First-principles data

crystal, symmetry, case, method, mean atomic volume [Å^3/atom]
Ag2SiSeTe2, Cmc21, +0.8% biaxial strain in the (100) plane, PET-OMat-S+D3(BJ) (machine-learned potential), 27.7